Calculated properties

Compound  Symmetry  Functional  Result
rhombohedral BiAlO3  -  DFT-r2SCAN  Fröhlich coupling α of the electrons 1.55; binding of the electrons' large polaron 97.3 meV; mass of the electrons' large polaron 0.513 mₑ; mean energy of the longitudinal polar phonons 62 meV; electronic permittivity behind the polarons 5.43; static permittivity behind the polarons 47.6
orthorhombic ErInO3  Ibca, No. 73  DFT-r2SCAN  Fröhlich coupling α of the electrons 1.33; binding of the electrons' large polaron 93.9 meV; mass of the electrons' large polaron 0.420 mₑ; mean energy of the longitudinal polar phonons 70 meV; electronic permittivity behind the polarons 3.99; static permittivity behind the polarons 11.6
orthorhombic SrInGaO4  Pnma, No. 62  DFT-r2SCAN  Fröhlich coupling α of the electrons 1.30; binding of the electrons' large polaron 89.9 meV; mass of the electrons' large polaron 0.360 mₑ; Fröhlich coupling α of the holes 4.72; binding of the holes' large polaron 345.9 meV; mean energy of the longitudinal polar phonons 68 meV